Computed values

r2SCAN+rVV10 gives SnHfS₄ (space group P2/m) an effective electron mass along a* of 0.22 mₑ, an electron m* (∥ b) of 0.45 mₑ and an electron effective mass me* along the c direction of 1.5 mₑ.
r2SCAN+rVV10 predicts that Tl2SbBr5 (space group C2) has an electron m* (∥ b) of 0.13 mₑ and an effective mass of electrons at an angle of 2° to the crystallographic c axis of 7.2 mₑ.